r2SCAN+SOC gives the Mo₄BSi(110) surface [P4/mcc, tetragonal] (8.1 Å slab) a surface energy σ of 2.90 J/m2.

DFT (PBEsol) gives the MnRhSb(110) surface [F4̄3m, cubic] (6.4 Å slab) a surface energy σ of 1.46 J/m2.

DFT (PBEsol) predicts that the Rb₂PdH₂(001) surface [I4/mmm, tetragonal] (19.0 Å slab) has a surface energy σ of 0.09 J/m2.

DFT (PBEsol) gives the TiAlNb₂C₄(010) surface [C2/m, monoclinic] (7.7 Å slab) a surface energy σ of 3.43 J/m2.

hybrid DFT (HSE06) predicts that the Cd₂HgS₂Se(100) surface [Cmc2₁, orthorhombic] (18.9 Å slab) has a surface energy σ of 0.34 J/m2.

PET-MAD-S 1.6 (machine-learned potential) predicts that the Zn₂PAt(110) surface [I4̄2d, tetragonal] (4.2 Å slab) has a surface energy σ of 0.37 J/m2.

PET-OMAD-S (machine-learned potential) gives the Pb₃Sn₂S₂Te₃(010) surface [Cm, monoclinic] (6.5 Å slab) a surface energy σ of 0.48 J/m2.

r2SCAN+D4 predicts that the Ba₂Cu₂O₃(100) surface [C2/m, monoclinic] (6.5 Å slab) has a surface energy σ of 0.62 J/m2.

DFT (PBEsol) predicts that the Sr₄SnP(101) surface [P4/mmm, tetragonal] (8.7 Å slab) has a surface energy σ of 0.44 J/m2.

DFT (r2SCAN) gives the (110) surface of RuFeP4 [P2/m] (12.2 Å film) a surface energy σ of 1.63 J/m2.

WC predicts that the PtCuGa₄(101) surface [P4/mmm, tetragonal] (13.5 Å slab) (remark: doubtful: it includes the strain energy of another functional's geometry) has a surface energy σ of 1.11 J/m2.

hybrid DFT (HSE06) predicts that the (110) surface of cubic Rb3Bi [Fm-3m] (12.6 Å film) has a surface energy σ of 0.19 J/m2.

r2SCAN+SOC predicts that the (101) surface of Zr4GaSi [P4/mcc] (6.2 Å film) (remark: doubtful: it includes the strain energy of another functional's geometry) has a surface energy σ of 1.94 J/m2.

r2SCAN+SOC gives the NbPtPd₄(100) surface [Cmmm, orthorhombic] (7.8 Å slab) (remark: doubtful: it includes the strain energy of another functional's geometry) a surface energy σ of 2.03 J/m2.

hybrid DFT (HSE06) predicts that the HgZn₄STe₄(100) surface [Imm2, orthorhombic] (4.3 Å slab) has a surface energy σ of 0.18 J/m2.

DFT-LDA predicts that the MoCu(110) surface [P4/mmm, tetragonal] (5.4 Å slab) has a surface energy σ of 3.10 J/m2.

vdW-DF3-opt1 predicts that the SrMgZn₂F₈(010) surface [Cmmm, orthorhombic] (10.6 Å slab) (remark: doubtful: it includes the strain energy of another functional's geometry) has a surface energy σ of 0.55 J/m2.

DFT (r2SCAN) gives the (100) surface of CaRh2GeP [I4mm] (10.1 Å film) a surface energy σ of 1.40 J/m2.

r2SCAN+D3(BJ)+SOC gives the CsAuSe₂S(001) surface [C2/c, monoclinic] (3.5 Å slab) (remark: doubtful: it includes the strain energy of another functional's geometry) a surface energy σ of 0.19 J/m2.

r2SCAN+SOC gives the TaCu₂Al(110) surface [P4/mmm, tetragonal] (8.1 Å slab) a surface energy σ of 1.97 J/m2.

PET-MAD-S 1.6 (machine-learned potential) predicts that the Sc₂InN(101̄0) surface [P6₃/mmc, hexagonal] (8.4 Å slab) has a surface energy σ of 1.74 J/m2.

DFT (r2SCAN) predicts that the Ti₂Au₂C(101̄1) surface [R3̄m, rhombohedral] (10.5 Å slab) has a surface energy σ of 1.63 J/m2.

HISS gives the (110) surface of Hf3Zr2CN4 [I4mm] (9.1 Å film) (remark: doubtful: it includes the strain energy of another functional's geometry) a surface energy σ of 1.63 J/m2.

r2SCAN+SOC predicts that the (001) surface of Sr5Ga2 [C2/c] (4.0 Å film) (remark: doubtful: it includes the strain energy of another functional's geometry) has a surface energy σ of 0.50 J/m2.